Simulation summary

MgScZr2 (P4mm) / PET-MAD-S 1.6 (machine-learned potential) / elastic constant C44: 45.70 GPa / Poisson's ratio (Hill average): 0.351 / longitudinal speed of sound in a polycrystal: 4.313 km/s / transverse speed of sound in a polycrystal: 2.066 km/s / elastic Debye temperature: 241.2 K
WRhPt (I4mm, tetragonal) / PET-OMat-S (machine-learned potential) / elastic constant C44: 128.8 GPa / Poisson's ratio (Hill average): 0.288 / longitudinal speed of sound in a polycrystal: 4.814 km/s / transverse speed of sound in a polycrystal: 2.628 km/s / elastic Debye temperature: 352.3 K
RbAuS2 (P4/mbm, tetragonal) / HSE06 / elastic constant C44: 7.49 GPa / Poisson's ratio (Hill average): 0.286 / longitudinal speed of sound in a polycrystal: 2.792 km/s / transverse speed of sound in a polycrystal: 1.528 km/s / elastic Debye temperature: 168.2 K
Co2PtRh12 (I4/m, tetragonal) / PET-OMat-S (machine-learned potential) / elastic constant C44: 162.3 GPa / highest zone-centre vibration of the computed cell: 224.5 cm⁻¹ / energy of mixing from PtRh4 and CoRh4 in the I4/m structure: 0.115 meV/atom / Poisson's ratio (Hill average): 0.257 / longitudinal speed of sound in a polycrystal: 5.634 km/s / transverse speed of sound in a polycrystal: 3.220 km/s
Cs2MoOF5 (I4mm, tetragonal) / PBEsol / elastic constant C44: 5.27 GPa / largest spin moment on one atom: 0.505 μB / Poisson's ratio (Hill average): 0.333 / longitudinal speed of sound in a polycrystal: 2.292 km/s / transverse speed of sound in a polycrystal: 1.148 km/s / elastic Debye temperature: 139.3 K
Fe2Co3Pd3 (P3m1, trigonal) / EAM (force field) / elastic constant C44: 47.27 GPa / Poisson's ratio (Hill average): 0.357 / longitudinal speed of sound in a polycrystal: 4.907 km/s / transverse speed of sound in a polycrystal: 2.314 km/s / elastic Debye temperature: 331.4 K
Hf2W2C3Si (P63/mmc, hexagonal) / MACE-MPA-0 (machine-learned potential) / elastic constant C44: 150.7 GPa / Poisson's ratio (Hill average): 0.297
MgBePb2P4 (I-4, tetragonal) / PBEsol / elastic constant C44: 39.85 GPa / highest zone-centre vibration of the computed cell: 558.5 cm⁻¹ / Poisson's ratio (Hill average): 0.289 / longitudinal speed of sound in a polycrystal: 4.441 km/s / transverse speed of sound in a polycrystal: 2.420 km/s / elastic Debye temperature: 281.8 K
Sr2La4Sn3O2 (I4/mmm, tetragonal) / MACE-MPA-0 (machine-learned potential) / elastic constant C44: 24.10 GPa / Poisson's ratio (Hill average): 0.289 / longitudinal speed of sound in a polycrystal: 3.754 km/s / transverse speed of sound in a polycrystal: 2.045 km/s / elastic Debye temperature: 218.8 K
CuHg2AlS4 (I-4, tetragonal) / PBEsol / elastic constant C44: 33.22 GPa / Poisson's ratio (Hill average): 0.354 / longitudinal speed of sound in a polycrystal: 4.175 km/s / transverse speed of sound in a polycrystal: 1.987 km/s / elastic Debye temperature: 239.7 K
Mn3Co5Ni2 (P4/mmm, tetragonal) / PET-OMat-S (machine-learned potential) (remark: not the ground state) / elastic constant C44: 128.7 GPa / Poisson's ratio (Hill average): 0.095
Na2ZnSnS4 (I-42m, tetragonal) / MACE-MPA-0+D3(BJ) (machine-learned potential) / elastic constant C44: 1.49 GPa / highest zone-centre vibration of the computed cell: 324.3 cm⁻¹ / Poisson's ratio (Hill average): 0.429